Computed values

We ran r2SCAN meta-GGA on Li2AgPuCl6 (space group R3) and found that its magnetic moment per atom is 0.5 Bohr magnetons per atom.

When TiFe2Ir intermetallic (space group F-43m) is calculated with r2SCAN meta-GGA, the real permittivity ε′ at 633 nm is 1.8 and the optical dielectric constant (imaginary part, 633 nm) is 22.

When Mg3In2Ga (space group Cmmm) is calculated with r2SCAN meta-GGA, the interband contribution to ε_2 at 3 eV is 8.9 and the interband contribution to ε_2 at 5 eV is 1.5.

We ran r2SCAN meta-GGA on Rb4BaSi3O9 (space group Ama2) and found that its rubidium 4p occupation number per atom is 6.0, its normalized first moment of the occupied Rb 4p projected density of states about the VBM is -9.21 eV, its barium 5p occupation number per atom is 5.9, its normalized first moment of the occupied Ba 5p projected density of states about the VBM is -10.44 eV, its silicon 3p occupation number per atom is 1.0 and its normalized first moment of the occupied Si 3p projected density of states about the VBM is -3.92 eV.

When Li2Ca3PuO6 (lithium calcium plutonium oxide) (space group C2/m) is calculated with HSE06 hybrid DFT, the calculated E_g^dir is 3.64 eV.

When CoCu3Ga6 intermetallic (space group P3m1) is calculated with r2SCAN meta-GGA, the CIELAB lightness is 80, the CIE 1976 a* coordinate is 5, the CIE 1976 b* coordinate is -1 and the C* (CIELAB color) is 5.

We ran r²SCAN+rVV10 on La4CSb2 (space group I4/mmm) and found that its interband contribution to ε_2 at 3 eV is 8.8 and its interband contribution to ε_2 at 5 eV is 9.8.

We ran r2SCAN meta-GGA on AgCu2F8 (silver copper fluoride) (space group I222) and found that its main component V_zz of the EFG tensor at Ag is -21.1 ×10²¹ V/m², its electric field gradient asymmetry η at the silver nucleus is 0.25, its main component V_zz of the EFG tensor at Cu is -23.2 ×10²¹ V/m², its electric field gradient asymmetry η at the copper nucleus is 0.02, its magnitude of e²qQ/h at the Cu site is 124 MHz and its highest Cu NQR frequency is 61.8 MHz.

When Tl2IrF6 (thallium iridium fluoride) (space group P-3m1) is calculated with r2SCAN meta-GGA, the formation energy is -1.9 eV per atom.

When TlAg5F6 (thallium silver fluoride) (space group C2/m) is calculated with r2SCAN meta-GGA, the effective hole mass m_h parallel to [10−1] is 0.89 m_e, the hole effective mass at 6° from [101] is 4.7 m_e and the m_h* (∥ b) is 12 m_e.

We ran r2SCAN meta-GGA on Rb2Ga3 (space group I4/mmm) and found that its basal-plane hole effective mass is 0.61 m_e and its hole effective mass along the c axis is 4.6 m_e.

When NiRh4Pt3 intermetallic (space group I4/mmm) is calculated with r2SCAN meta-GGA, the calculated fundamental gap including spin–orbit effects is 0.00 eV.